We ran r2SCAN on UMn2Si2 [I4/mmm] and found that its ΔE_f is -0.47 eV per atom.